Simulation summary

CoAu3Cu2Sn6 (100) [C2/m], 13.0 Å slab by DFT (PBEsol) -> work function Φ 4.71 eV
SrHN [Cmcm], (110) surface, 12.0 Å film by TM -> VBM depth below vacuum 2.89 eV
Mn2FeAs (110) [F-43m], 6.0 Å slab by PET-OMat-S (machine-learned potential) -> surface energy σ 1.43 J/m2
Ta4InSe4S4 [F-43m], (001) surface, 15.6 Å film by DFT (r2SCAN) -> density of states N(E) averaged over approximately E_F ± 0.2 eV 0.362 states/eV per atom
cubic rubidium trichloromanganate, neutral manganese vacancy, 40-site supercell by TASK -> cell spin magnetic moment 3 Bohr magnetons, largest local magnetic moment (spin contribution) 4.577 Bohr magnetons
SrNiSi2 [R3m], neutral Si interstitial, 32-atom cell by DFT (PBEsol) -> density of states N(E) averaged over approximately E_F ± 0.4 eV 0.368 states/eV per atom
Hf4Zr3N8 [C2/m], neutral zirconium vacancy (site 1 of 2), 30-site supercell by hybrid DFT (HSE06) -> density of states N(E) averaged over approximately E_F ± 0.4 eV 0.139 states/eV per atom
La5Pd2Al [Fmmm] by HSE12s -> density of states N(E) averaged over approximately E_F ± 0.4 eV 0.955 states/eV per atom
CuIrS2 [P21/m] by DFT (LDA) -> average volume per atom 17.5 Å3/atom
SrSn2Ge2 [P-3m1] by PET-MAD-S 1.6 (machine-learned potential) -> average volume per atom 28.0 Å3/atom
CaInCl3 [Cmcm], mercury substituting for indium, sublattice concentration 1/6 by DFT (r2SCAN) -> cell spin magnetic moment 1 Bohr magnetons, largest local magnetic moment (spin contribution) 0.481 Bohr magnetons
ScPd2In7 (100) [I4/mmm], 6.8 Å slab by DFT (LDA) (remark: doubtful: it includes the strain energy of another functional's geometry) -> surface energy σ 1.06 J/m2
Sn7Ge4Si3 [Cm], arsenic substituting for germanium (next to 3 Ge and 1 Sn), sublattice concentration 1/12 by DFT (r2SCAN) -> density of states N(E) averaged over approximately E_F ± 0.4 eV 0.137 states/eV per atom
L12 TiPt3 [Pm-3m] by DFT (r2SCAN) -> density of states N(E) averaged over approximately E_F ± 0.4 eV 0.644 states/eV per atom
Ag2CuInSe4 (100) [I-42m], 10.7 Å slab by r2SCAN+SOC -> density of states N(E) averaged over approximately E_F ± 0.2 eV 0.497 states/eV per atom
Cu2InAlO4 [Pmma], Pb substituting for Cu (site 1 of 2), 1 in 8 by mBEEF -> calculated HOMO-LUMO energy gap ΔE_HL 0.000 eV